When randomly distributed substitutional Ag on Cu sites in Cu (space group Fm3̄m, cubic) (c = 12.0/100 per lattice site) is calculated with GGA-PBEsol, the typical distance from Ag to the nearest Ag is 2.69 Å, the typical distance from Ag to the nearest Cu is 2.56 Å and the typical distance from Cu to the nearest Cu is 2.48 Å.